Computed values

When Y$_{5}$Zn$_{2}$Bi (I4/mcm, no. 140) is calculated with r2SCAN+rVV10, the modulus of rigidity is 35 GPa and the elastic modulus is 88 GPa. We ran DFT-r2SCAN on Hf$_{15}$RuSi$_{16}$ (Cm, no. 8) and found that its modulus of rigidity is 87 GPa and its elastic modulus is 220 GPa. When Hg2Ge2As3P (C2) is calculated with DFT-r2SCAN, the modulus of rigidity is 33 GPa and the elastic modulus is 84 GPa. When GaCrTeO$_{6}$ (P4$_{2}$nm, no. 102) is calculated with r2SCAN+rVV10, the modulus of rigidity is 116 GPa and the elastic modulus is 298 GPa. When NbTeSe (P2$_{1}$/m, no. 11) is calculated with r2SCAN+D4, the modulus of rigidity is 22 GPa and the elastic modulus is 54 GPa. We ran r2SCAN+rVV10 on ZrRh$_{3}$B (Pm$\bar{3}$m, no. 221) and found that its modulus of rigidity is 109 GPa and its elastic modulus is 284 GPa. When Fe$_{6}$Sn$_{2}$Si (P$\bar{6}$2m, no. 189) is calculated with DFT-r2SCAN, the modulus of rigidity is 19 GPa and the elastic modulus is 53 GPa. We ran DFT-r2SCAN on antiperovskite Mn$_{3}$InN and found that its modulus of rigidity is 63 GPa and its elastic modulus is 156 GPa.